{"compound": "InGaZnO4 with an amorphous structure", "system": "O atom (neighbours Ga at 2.05 Å (which has 6 O), In at 2.11 Å (6 O), In at 2.15 Å (3 O), In at 2.25 Å (5 O); 2.14 Å from the defect) at an O vacancy (charge 0; the missing O was bonded to 3 In and 1 Ga; nearest metals In at 1.7 Å, In at 2.2 Å, Ga at 2.2 Å, In at 2.3 Å and Ga at 3.5 Å)", "method": "r²SCAN ΔSCF", "remark": "not checked against measurements; a learned potential made the glass; it may ionize in a larger cell", "O 1s core-level binding energy shift relative to the O average in the defect-free film [eV]": -0.40}